According to DFT (PBE), zinc-blende ZnS (F-43m) has a ΔE relative to P63mc (form 1) of -0.77 meV per atom.

According to optB88-vdW, C2Na2Pd (#164) (10 GPa) has a hole effective mass (harmonic mean over directions) of 1.730 mₑ.

According to revPBE, GeMg2O6Sn (#146) has an electron effective mass of 0.31 mₑ.

According to DFT (PBEsol), Fe3La4MnSi4 (#115) (+3% (110) biaxial strain) has a volume of 20 A^3/atom.

According to DFT (PBE), InNaS2 (#166) (-1.2% (0001) biaxial strain) has an elastic strain energy of 2.661 meV per atom and a mean in-plane stress (negative in compression) of -1.503 GPa.

At the LAK level, Ru4Pt (P-3m1) (-1% biaxial strain in the (0001) plane) shows an electronic DOS in a window of about ±0.2 eV centered on the Fermi energy of 0.867 states/eV per atom.

At the rev-vdW-DF2 level, NiPSe3 (#146) (+1.5% (0001) biaxial strain) shows a calculated band gap Eg of 0.2 eV. In experiments on unstrained NiPSe3 (C2/m), the optical gap is 1.2 eV.

According to DFT (PBE), AsB6 (#166) (remark: without LO-TO splitting) has an ω_max(Γ) of 1001 1/cm.

At the DFT (PBEsol) level, Nb2O8VW (#6) (uniaxial [100] strain of +1.5%) (remark: doubtful) shows a net magnetic moment μ of 0.1 μ_B/atom.

According to PET-OMat-S (machine-learned potential), In3As2Sb (P3m1) has a volume of 32 A^3/atom.

According to DFT (r2SCAN), AlGa2N4Y (#82) (uniaxial [001] strain of +0.8%) has a strain averaged over the two transverse directions of -0.314 %.

At the DFT (PBEsol) level, BaFe2S3 (Cmcm) shows a formation energy of -1.1 eV/atom.

According to DFT (PBE), BaO6Ru2Sr (#225) (2 GPa) has a volume of 13 A^3/atom.

According to MACE-MPA-0 (machine-learned potential), BiNbO6Sn2 (#25) has a volume of 18 A^3/atom.

According to DFT (r2SCAN), CoGe3Pd2Ti3 (#38) (uniaxial [001] strain of -1%) has a volume of 15 A^3/atom.

According to PBE+D3(BJ), LaAl2 (Cmmm) has a formation energy of -0.3 eV/atom. When LaAl2 (cubic, Fd-3m) is measured, the formation enthalpy is -151 kJ/mol (298 K).